| Formula | Space group | System | Method | Result |
|---|---|---|---|---|
| WMoO6 | - | sheet, +2% biaxial strain in its plane | PBE | average nearest-neighbour interatomic distance 1.824 angstrom; separation of the outermost nuclei along the surface normal 6.357 angstrom; smallest first-neighbour distance of molybdenum 1.674 angstrom; maximum first-shell Mo–neighbour separation r_max 1.674 angstrom |
| hexagonal boron nitride | - | +2.4% (0001) biaxial strain | rVV10 | out-of-plane strain normal to (0001) 0.395 % |
| HfTiN2 | #123 | - | PET-OMat-S (machine-learned potential) | B0 261 GPa |
| HfSi5N8 | #82 | uniaxial strain ε = -1.6% along [001] | PBEsol | strain-induced change in total energy 1.106 meV per atom; stress along the uniaxial loading direction (positive for tension) -2.007 GPa |